DFT results

Ru(C2H5)Cp(CO)2* → Ru(CH3CH)Cp(CO)2* + H* on Ru(10-15) precovered with 4.1 C2H5 per nm², A = 1.69 nm²; rev-vdW-DF2 (remark: this method missed its lab check on clean surfaces' barriers; it binds differently on the clean surface); difference in gas-referenced transition-state energy between the covered and clean surfaces (covered − clean) 0.83 eV
the reaction HCOOH* → HCO* + OH* on Rh(111) precovered with 1.3 acac per nm², 1.57 nm² cell, acac: acetylacetonate; optB88-vdW//rev-vdW-DF2 (remark: the same calculation in rev-vdW-DF2 missed its lab check on clean surfaces' barriers; the barrier may be too high, as the path starts above the reactants' lowest state; the clean surface's value is doubtful; the clean surface's cell may differ in width); difference in gas-referenced transition-state energy between the covered and clean surfaces (covered − clean) -0.05 eV
reaction Ir(CH2CHCHCH2)(Cp)* + O* → Ir(CH2CHCHCH2)* + cyclo[CH(O)CHCHCHCH]* on Ir(211) precovered with 7.7 O per nm², A = 1.82 nm²; optB88-vdW//rev-vdW-DF2 (remark: the same calculation in rev-vdW-DF2 missed its lab check on clean surfaces' barriers; the path's real top is probably higher; the clean surface's value is doubtful; the clean surface was searched harder than the layer; only an estimate, as no saddle converged; the clean surface's cell may differ in width; it binds differently on the clean surface); difference in gas-referenced transition-state energy between the covered and clean surfaces (covered − clean) 3.77 eV
formation of BH2* and H* from BH3* on the Mo(110) slab with Cp preadsorbed at a surface density of 2.3 nm⁻², A = 1.75 nm²; RPBE//rev-vdW-DF2 (remark: the barrier may be too high, as the path starts above the reactants' lowest state; the clean surface's cell may differ in width); difference in gas-referenced transition-state energy between the covered and clean surfaces (covered − clean) 0.22 eV